DFT results

compound; symmetry; case; functional; remark; result
layered perovskite La2Ti2O7; P2_1; vacant lanthanum site (Va_La), 2a site at (0.23, 0.59, 0.4); HSE06; further charges may be stable; "(+3/+2) charge transition level above the VBM 0.79 eV; (+3/+2) charge transition level below the CBM 3.78 eV; (+2/+1) charge transition level above the VBM 1.03 eV; (+2/+1) charge transition level below the CBM 3.53 eV; (+1/−1) charge transition level above the VBM 1.15 eV; (+1/−1) charge transition level below the CBM 3.41 eV"
La4MnSe7; Cm; (010) surface, ending in La4MnSe7 over La4MnSe7, from the bulk band edges; r2SCAN+rVV10; -; CBM depth below vacuum 4.22 eV
(0001)-oriented 12R-Cs2NaAlF6 surface; -; terminated by a half-occupied layer of Na over CsF3, from the bulk band edges; HSE06; -; CBM depth below vacuum -2.47 eV
(01-1)-oriented Hf3 O12 Y4 surface; P-1; terminated by O over O, O, O and O; r2SCAN; -; "occupied surface-state level above the bulk VBM 0.34 eV; depth of empty surface states below the conduction band minimum 0.44 eV; isotropic surface stress f (tensile positive) 2.7 N/m"